r²SCAN + spin-orbit coupling predicts that K$_3$NaAg$_2$H$_6$ in No. 164 has a spin splitting of the valence band of 0.00 meV, a VB spin-splitting coefficient α of 0.00 eV Å, a conduction-band spin splitting Δ$_c$ of 0.00 meV and a spin-splitting coefficient α$_{CB}$ of 0.00 eV Å.
r²SCAN + spin-orbit coupling gives Ti$_3$SnO$_7$ in No. 11 a spin splitting of the valence band of 0.00 meV, a VB spin-splitting coefficient α of 0.00 eV Å, a conduction-band spin splitting Δ$_c$ of 0.00 meV and a spin-splitting coefficient α$_{CB}$ of 0.00 eV Å.
r²SCAN + spin-orbit coupling gives CdGaSbO$_5$ in No. 15 a spin splitting of the valence band of 0.00 meV, a VB spin-splitting coefficient α of 0.00 eV Å, a conduction-band spin splitting Δ$_c$ of 0.00 meV and a spin-splitting coefficient α$_{CB}$ of 0.00 eV Å.
r²SCAN + spin-orbit coupling gives KGeAs in No. 186 a spin splitting of the valence band of 58 meV, a conduction-band spin splitting Δ$_c$ of 0.00 meV and a spin-splitting coefficient α$_{CB}$ of 0.25 eV Å.
r²SCAN + spin-orbit coupling gives CsAgLaCl5 in C2/c a spin splitting of the valence band of 0.00 meV, a VB spin-splitting coefficient α of 0.00 eV Å, a conduction-band spin splitting Δ$_c$ of 0.00 meV and a spin-splitting coefficient α$_{CB}$ of 0.00 eV Å.
r²SCAN + spin-orbit coupling gives Cu$_2$GaBS$_4$ in No. 82 a spin splitting of the valence band of 5 meV, a VB spin-splitting coefficient α of 0.10 eV Å and a conduction-band spin splitting Δ$_c$ of 0.00 meV.
r²SCAN + spin-orbit coupling gives Li2Al2Si3O10·2H2O in Fdd2 a spin splitting of the valence band of 0.00 meV and a conduction-band spin splitting Δ$_c$ of 0.00 meV.
r²SCAN + spin-orbit coupling gives Rb(H$_2$SeO$_3$)(HSeO$_3$) in No. 19 a spin splitting of the valence band of 0.00 meV, a conduction-band spin splitting Δ$_c$ of 7 meV and a spin-splitting coefficient α$_{CB}$ of 0.06 eV Å.
r²SCAN + spin-orbit coupling gives C$_6$H$_{20}$N$_4$Si in No. 2 a spin splitting of the valence band of 0.00 meV, a VB spin-splitting coefficient α of 0.00 eV Å, a conduction-band spin splitting Δ$_c$ of 0.00 meV and a spin-splitting coefficient α$_{CB}$ of 0.00 eV Å.
r²SCAN + spin-orbit coupling gives margarite (CaAl$_4$Si$_2$O$_{10}$(OH)$_2$) a spin splitting of the valence band of 0.00 meV and a conduction-band spin splitting Δ$_c$ of 0.00 meV.
r²SCAN + spin-orbit coupling gives pyrite-type MgSe$_2$ a spin splitting of the valence band of 0.00 meV, a VB spin-splitting coefficient α of 0.00 eV Å, a conduction-band spin splitting Δ$_c$ of 0.00 meV and a spin-splitting coefficient α$_{CB}$ of 0.00 eV Å.
r²SCAN + spin-orbit coupling predicts that Tl$_5$LaSe$_4$ in No. 12 has a spin splitting of the valence band of 0.00 meV, a VB spin-splitting coefficient α of 0.00 eV Å, a conduction-band spin splitting Δ$_c$ of 0.00 meV and a spin-splitting coefficient α$_{CB}$ of 0.00 eV Å.
r²SCAN + spin-orbit coupling gives Na$_2$SbBr$_5$ in No. 5 a spin splitting of the valence band of 3 meV and a conduction-band spin splitting Δ$_c$ of 2 meV.
r²SCAN + spin-orbit coupling predicts that InCrO$_4$F in No. 12 has a spin splitting of the valence band of 0.00 meV, a VB spin-splitting coefficient α of 0.00 eV Å, a conduction-band spin splitting Δ$_c$ of 0.00 meV and a spin-splitting coefficient α$_{CB}$ of 0.00 eV Å.
r²SCAN + spin-orbit coupling predicts that Sr3SF3 in R-3 has a spin splitting of the valence band of 0.00 meV, a VB spin-splitting coefficient α of 0.00 eV Å, a conduction-band spin splitting Δ$_c$ of 0.00 meV and a spin-splitting coefficient α$_{CB}$ of 0.00 eV Å.
r²SCAN + spin-orbit coupling predicts that Ca$_4$SnS$_5$ in No. 139 has a spin splitting of the valence band of 0.00 meV, a VB spin-splitting coefficient α of 0.00 eV Å, a conduction-band spin splitting Δ$_c$ of 0.00 meV and a spin-splitting coefficient α$_{CB}$ of 0.00 eV Å.